monoclinic HfO2 (space group P21/c), Pd-on-Hf substitution (Pd_Hf), minimum-energy configuration at every charge state / r2SCAN (remark: not checked against measurements) / relaxation volume of the defect with charge -2, electron chemical potential at the VBM 5.8 Å^3 / trace of the relaxation volume tensor for q = -2, E_F at the CBM 4.1 Å^3 / ∂E^f/∂ε_biax, (001) plane, tensile ε > 0, q = -2, E_F = VBM -189 meV/% / rate of change of formation energy with axial tensile strain, stress applied along [100] only, charge -2, electron chemical potential at the valence band maximum -83 meV/%
InGaZnO4 (amorphous, bare surface), C atom (bonded to 3 H and C) of intact adsorbed acetic acid, coverage 0.86 × 10¹⁴ cm⁻² / r2SCAN+rVV10 (remark: one small patch, and a learned potential made the glass; at best metastable, as a reacted form is lower) / min. C-H bond distance 1.09 Å / length of the longest carbon–hydrogen bond 1.10 Å / bonded C–C distance 1.50 Å / height h above the top non-H atom of the adsorbate-free slab 1.6 Å
β-Si3N4(10-10) (NH2: 4.5 nm⁻², NH: 4.5 nm⁻²), etch step (*N)3Si(NH2) + HF(g) + HF(g) → (*N)2SiF(NH2) + *NH + HF(g) (HF breaking the Si-N back bond, with a second HF as the proton's relay), simulation cell of 1.32 nm² / transition-state theory on HSE06-D3(BJ)//r2SCAN+rVV10 with a ωB97M-V cluster correction (remark: r2SCAN+rVV10 missed its lab check on barriers; a higher saddle may lie on the way; a lower adsorbed state, with the proton already passed, may exist; a lower path may exist; a proton is already shared or passed in the adsorbed state; the saddle covers only a later part of the step) / log10 of the rate constant in s⁻¹ for reaction from the adsorbed state at 25 °C -21.0 / log10 of the rate constant in s⁻¹ for reaction from the adsorbed state at 250 °C -6.3 / log10 of the rate constant in s⁻¹ for reaction from the adsorbed state at 600 °C 1.6
adsorbed cyclo-C(CHC)CHCHCHCHCH on the (10-15) surface of ruthenium / r2SCAN+rVV10//rev-vdW-DF2 (remark: the same calculation in rev-vdW-DF2 missed its lab check) / E_f (vs. CH4(g), H2(g)) 6.50 eV